- adsorbate-free GaP(110), etch step CF3I(g) → CF2 (on 1 Ga) + F (on 1 Ga) + I (on 1 P) (CF3I breaking its C-I bond), A = 1.25 nm² per surface cell: ωB97M-V//r²SCAN+rVV10 (remark: not checked against measurements) activation energy Ea, referenced to the adsorbed state 1.59 eV, TS energy relative to separated reactants 1.02 eV, reverse barrier 1.43 eV, maximum energy climb along the reaction path, from any state to a later one 1.59 eV
- GaN(0001) with adsorbed H, reaction GeH4(g) + H* → GeH3* + H2(g) (exchange with a surface group; the molecule's H atom bonds to the surface group's H atom, and the rest of the molecule stays on the surface) at a surface Ga atom, H-covered to 0.75 monolayer, 1.05 nm² periodic surface cell: r²SCAN+rVV10 (remark: not checked against measurements) Ea (relative to the adsorbed state) 0.98 eV, transition state energy with respect to the isolated reactants 0.32 eV, reverse barrier height with respect to the products in their adsorbed state 0.71 eV
- bixbyite-structure In2O3(111) surface hydroxylated with 3.4 bridge-bonded OH per nm², reaction O-H* + In(EtCp) → O-In* + EtCpH (first ligand exchange), lateral cell area of 1.78 nm²: rev-vdW-DF2//r²SCAN+rVV10 (remark: r2SCAN+rVV10 missed its lab check on barriers; a higher saddle may lie on the way) Ea (relative to the adsorbed state) 1.53 eV, transition state energy with respect to the isolated reactants -0.23 eV, reverse barrier height with respect to the products in their adsorbed state 0.14 eV, overall kinetic barrier for reaction and desorption (largest cumulative climb between any state and a later one) 1.93 eV
- OH-covered SiO2 (101) surface (α-cristobalite model) with 4.9 (Si-O)3Si-OH groups per nm², etch step (*NH)2(*O)SiF + HF(g) + NH3(g) → (*NH)(*O)SiF2···*NH2 + NH3(g) (HF adding across the Si-N back bond, with NH3 as the proton's relay; NH in place of two of the site's O neighbours), A = 1.63 nm² per surface cell: ωB97M-V//r²SCAN+rVV10 with a CCSD(T) cluster correction (remark: r2SCAN+rVV10 missed its lab check on barriers; a higher saddle may lie on the way; the saddle covers only a later part of the step) activation energy Ea, referenced to the adsorbed state 0.60 eV, TS energy relative to separated reactants -0.62 eV, overall barrier height with desorption, max(Ej − Ei) for state j after state i 0.77 eV